Within PW91, ordered Hf0.25Zr0.5Ti0.25N [#8] (remark: doubtful: it includes the strain energy of another functional's geometry) is found to have a configurational energy relative to the ordered Pmm2 structure containing 62% unlike pairs of -5.623 meV per atom.